First-principles data

TlLuS2 (R-3m, No. 166) by DFT-r2SCAN → calculated widest band gap in the vicinity of the Fermi level 1.462 eV, calculated HOMO-LUMO energy gap ΔEHL 1.462 eV
Mg3BN3 (P4/mmm, No. 123), neutral boron interstitial, 56-site supercell by PBEsol0 (remark: doubtful) → calculated widest band gap in the vicinity of the Fermi level 1.625 eV
TlLiSSe (I2_12_12_1, No. 24), zinc substitutional on lithium, Zn doping level: 6.25% by DFT-HSE06 → calculated widest band gap in the vicinity of the Fermi level 1.733 eV, calculated HOMO-LUMO energy gap ΔEHL 0.000 eV
CuAu-ordered InCuS2, cobalt substitutional on indium, 1-in-8 replacement by DFT-HSE06 → calculated widest band gap in the vicinity of the Fermi level 1.159 eV, calculated HOMO-LUMO energy gap ΔEHL 0.000 eV, largest atomic spin magnetic moment 2.474 μB [experiment: undoped InCuS2 (I-42d): band gap 1.53 eV (bulk)]
BeCdHgS3 (P3m1) by CAM-B3LYP → calculated widest band gap in the vicinity of the Fermi level 4.669 eV, calculated HOMO-LUMO energy gap ΔEHL 4.669 eV
wurtzite-stannite CdCu2SiS4 by AK13 → calculated widest band gap in the vicinity of the Fermi level 2.051 eV, calculated HOMO-LUMO energy gap ΔEHL 2.051 eV [experiment: band gap 2.45 eV (orthorhombic)]
Fe3NbLi4O12 (P2, No. 3), neutral lithium vacancy (site 4 of 4), 40-site supercell by DFT-HSE06 (remark: not the ground state) → calculated widest band gap in the vicinity of the Fermi level 0.578 eV, calculated HOMO-LUMO energy gap ΔEHL 0.578 eV, net magnetic moment of the simulation cell (spin only) 19 μB, largest atomic spin magnetic moment 2.703 μB
Ca2SnGeSe4 (P2/m), neutral Sn vacancy, 32-atom cell by PBEsol0 → calculated widest band gap in the vicinity of the Fermi level 1.501 eV, calculated HOMO-LUMO energy gap ΔEHL 1.074 eV
hexagonal GaYO3 (P6_3cm, No. 185), antimony substitutional on gallium, 1-in-6 replacement by MS-B86bl → calculated widest band gap in the vicinity of the Fermi level 2.270 eV, calculated HOMO-LUMO energy gap ΔEHL 2.270 eV
ordered PbS0.375Se0.5Te0.125 (P4/mmm, No. 123) by DFT-HSE06 → calculated widest band gap in the vicinity of the Fermi level 0.594 eV, calculated HOMO-LUMO energy gap ΔEHL 0.594 eV
TlK2Cl3 (Immm, No. 71), neutral thallium-on-potassium antisite defect, 30-site supercell by TPSSh → calculated widest band gap in the vicinity of the Fermi level 4.696 eV, calculated HOMO-LUMO energy gap ΔEHL 4.696 eV
AcOH (R-3m), S substituting for O, 1 in 8 by DFT-r2SCAN → calculated widest band gap in the vicinity of the Fermi level 3.251 eV, calculated HOMO-LUMO energy gap ΔEHL 3.251 eV